Simulation summary

1. C₄H₈Br₄STe (space group P1̄, no. 2): r²SCAN+rVV10 electron mass (at 11° from c) 0.95 m_e, electron mass (at 6° from a) 1.1 m_e, electron mass (at 4° from the normal to the ac plane) 4.6 m_e
2. Si₂Te₃ (space group P3̄1m, no. 162): r²SCAN+rVV10 states at the Fermi level 0.41 per eV per atom
3. Mg2Cu4Ga3 (space group Cmce): DFT-r2SCAN electrons per atom (filled shells, Cu 3d) 9.7, band centre from the Fermi level (filled shells, Cu 3d) -3.51 eV, electrons per atom (filled shells, Ga 4s) 1.3, band centre from the Fermi level (filled shells, Ga 4s) -6.84 eV, electrons per atom (filled shells, Ga 4p) 2.9, band centre from the Fermi level (filled shells, Ga 4p) -3.48 eV
4. ZrBi₂S₅ (space group Cmcm, no. 63): r²SCAN+rVV10 mean Bader charge (Bi) 1.45 e, mean Bader charge (Zr) 2.20 e, mean Bader charge (S) -1.02 e
5. Sc₂LaNa₃Se₆ (space group C2/m, no. 12): r²SCAN+rVV10 volume 24.5 Å³ per atom
6. Ba2Ga3Si2 (space group C2/m): DFT-r2SCAN unscreened plasma energy of free electrons 3.33 eV, least unscreened plasma energy over polarisations 2.04 eV, lowest plasmon 11.42 eV, sunlight absorbed by an opaque piece 49 %, daylight through a 10 nm film 22 %, width of hyperbolic range 0.00 eV
7. ScSr₂TlBr₈ (space group P2/m, no. 10): r²SCAN+rVV10 mean Bader basin volume (Tl) 31.9 Å³, mean Bader basin volume (Sr) 20.1 Å³, mean Bader basin volume (Sc) 10.5 Å³, mean Bader basin volume (Br) 41.2 Å³
8. In₂NiBa (space group Cmcm, no. 63): DFT-r2SCAN interband ε2 (0.5 eV) 61, interband ε2 (0.75 eV) 44, interband ε2 (1 eV) 30, interband ε2 (1.25 eV) 21, interband ε2 (1.5 eV) 15, interband ε2 (2 eV) 10